Crystal & Symmetry & Case & Theory & Remark & Result \\
\hline
triclinic SrLaCuTe3 & P-1 & neutral La-on-Sr antisite defect, supercell of 36 atoms & r²SCAN & - & mean outward shift of the defect site's first shell of neighbours -0.048 Å; largest shift of a host atom 0.083 Å \\
hexagonal Pd3In & P63/mmc & - & OFR2 & - & density of states within about 0.2 eV of the Fermi level 0.811 states/eV per atom \\
CoPt3 & Pm-3m & Au substituting for Pt, 1 in 24 & PBEsol & doubtful & net spin moment of the cell 21.78 μB \\
PtCu3 & P63/mmc & (0001) surface, 10.6 Å film & LDA & doubtful & density of states within about 0.2 eV of the Fermi level 0.423 states/eV per atom \\